| formula | space group | functional | remark | result |
|---|---|---|---|---|
| Ti4MoCo | Cmmm | r²SCAN | - | site magnetic moment (max.) 1.26 Bohr magnetons; μ0M 0.40 T; absolute value of the spin polarization at EF 10 %; E(lowest non-FM order) − E(FM) 34 meV per magnetic atom |
| Cu3In3O8 | P21/c | r²SCAN | - | site magnetic moment (max.) 0.55 Bohr magnetons; μ0M 0.00 T; E(lowest non-FM order) − E(FM) -33 meV per magnetic atom |
| La4CoBr5 | C2/m | r²SCAN | - | site magnetic moment (max.) 0.95 Bohr magnetons; μ0M 0.00 T; absolute value of the spin polarization at EF 0.00 %; E(lowest non-FM order) − E(FM) -168 meV per magnetic atom |
| LiMg3VO5 | Cm | r²SCAN+U+rVV10 | - | site magnetic moment (max.) 1.52 Bohr magnetons; μ0M 0.00 T; E(lowest non-FM order) − E(FM) -24 meV per magnetic atom |
| La3VO6 | Cmc21 | r²SCAN+U | the magnetic order is undecided | site magnetic moment (max.) 1.44 Bohr magnetons; μ0M 0.15 T; E(lowest non-FM order) − E(FM) 0.0 meV per magnetic atom |
| ZrTi2Ge | Cmcm | r²SCAN | - | site magnetic moment (max.) 0.62 Bohr magnetons; μ0M 0.00 T; absolute value of the spin polarization at EF 0.00 %; E(lowest non-FM order) − E(FM) -14 meV per magnetic atom |
| Ba7Ru4O15Br2 | R-3m | r²SCAN | the magnetic order is undecided | site magnetic moment (max.) 1.40 Bohr magnetons; μ0M 0.05 T; absolute value of the spin polarization at EF 100 %; E(lowest non-FM order) − E(FM) -16 meV per magnetic atom |
| Ce3Rh2Ge7 | C2/m | r²SCAN | the magnetic order is undecided | site magnetic moment (max.) 0.94 Bohr magnetons; μ0M 0.08 T; absolute value of the spin polarization at EF 23 %; E(lowest non-FM order) − E(FM) 0.0 meV per magnetic atom |
| Mn2Ga3 | I4/mmm | r²SCAN | - | site magnetic moment (max.) 3.29 Bohr magnetons; μ0M 0.00 T; absolute value of the spin polarization at EF 0.00 %; E(lowest non-FM order) − E(FM) -35 meV per magnetic atom |
| AlTa2O6 | P42/mnm | PBEsol | - | site magnetic moment (max.) 0.15 Bohr magnetons; μ0M 0.00 T; E(lowest non-FM order) − E(FM) -16 meV per magnetic atom |
| SrIr2O6 | Pnma | r²SCAN | - | site magnetic moment (max.) 0.54 Bohr magnetons; μ0M 0.00 T; absolute value of the spin polarization at EF 0.00 %; E(lowest non-FM order) − E(FM) -12 meV per magnetic atom |
| YMnW2O8 | P-1 | r²SCAN+U | - | site magnetic moment (max.) 4.14 Bohr magnetons; μ0M 0.00 T; E(lowest non-FM order) − E(FM) -31 meV per magnetic atom |
| Fe14AlGe | Cmmm | r²SCAN | - | site magnetic moment (max.) 2.85 Bohr magnetons; μ0M 2.19 T; absolute value of the spin polarization at EF 34 %; E(lowest non-FM order) − E(FM) 48 meV per magnetic atom |
| V6CoRh | Pm-3 | r²SCAN | the magnetic order is undecided | site magnetic moment (max.) 0.65 Bohr magnetons; μ0M 0.00 T; absolute value of the spin polarization at EF 0.00 %; E(lowest non-FM order) − E(FM) -2 meV per magnetic atom |
| BaMnPF | P4/nmm | r²SCAN+rVV10 | - | site magnetic moment (max.) 3.82 Bohr magnetons; μ0M 0.00 T; E(lowest non-FM order) − E(FM) -515 meV per magnetic atom |
| Cr3Ni12Zn | P4/mmm | r²SCAN | - | site magnetic moment (max.) 2.54 Bohr magnetons; μ0M 0.11 T; absolute value of the spin polarization at EF 45 %; E(lowest non-FM order) − E(FM) -43 meV per magnetic atom |